Calculated properties

When Ti8C2N3 (space group C2/m) (at 6 GPa) is calculated with HSE, the density of states within about 0.4 eV of the Fermi energy is 0.365 states/eV per atom. When GeTe2 (space group Pa-3) is calculated with r2SCAN+rVV10 (remark: doubtful), the density of states within about 0.4 eV of the Fermi energy is 0.437 states/eV per atom. When orthorhombic Sn<sub>3</sub>V<sub>3</sub>C<sub>4</sub>Ge<sub>2</sub> (space group Pmm2) (with the lattice vectors of Sn<sub>3</sub>Si<sub>3</sub>C<sub>4</sub>Ge<sub>2</sub>) is calculated with BEEF-vdW, the density of states within about 0.4 eV of the Fermi energy is 0.682 states/eV per atom. When Ba2Ir3O8 (space group C2/m) (+2.4% biaxial strain in the (001) plane) is calculated with optB88-vdW (remark: doubtful: the average over energy may be far from the value at the Fermi level itself, and can even change the other way), the density of states within about 0.4 eV of the Fermi energy is 0.487 states/eV per atom.